Cu2 Pt1 (101̄0) (P3̄m1), 4.6 Å film / r2SCAN / surface energy γ: 1.9 J m-2
Al1 V3 (0 1 0) (Cmmm), 4.2 Å film / WC (remark: doubtful: it includes the strain energy of another functional's geometry) / surface energy γ: 2.2 J m-2
Co3 Ni3 Pt1 (0001) (P6₃/m), 10.2 Å film / r2SCAN / surface energy γ: 2.0 J m-2
Ag1 Ba1 S2 Sc1 Se1 (1 1 0) (Cmcm), 7.7 Å film / HSE06 / surface energy γ: 0.4 J m-2